crystal; space group; system; functional; remark; result
Sr2ScO3F; P4/nmm; -; r²SCAN; -; "lattice constant a 4.044 Å; lattice constant c 12.88 Å"
Ga3Re; P42/mnm; (100) facet, 9.7 Å film; SevenNet-l3i5 (machine-learned potential); -; surface energy 1.36 J/m2
In3HgZn2Ba6; Immm; -; GGA-PBEsol; -; energy of formation -0.36 eV/atom
HfV3Al2C2; P3m1; Mo substituting for V (site 3 of 3), 1 in 12; r2SCAN+SOC; doubtful: it includes the strain energy of another functional's geometry; substitution energy 0.53 eV